First-principles data

YScP2 [R-3m] by DFT (r2SCAN) => formation energy -1.77 eV atom⁻¹
epsilon-TiO, (0001) biaxial strain, ε = +4.5% by MN15-L => mean density of states in a window of roughly ±0.2 eV centred on EF 0.117 states/eV per atom
Na2TiTeO6 [R-3] by HSE06+BSE => binding energy E_bind of the lowest momentum-direct exciton 0.405 eV, refractive index at 589 nm including excitonic effects 2.183
Ag2In [Fd-3m] by DFT-LDA => mean density of states in a window of roughly ±0.2 eV centred on EF 0.327 states/eV per atom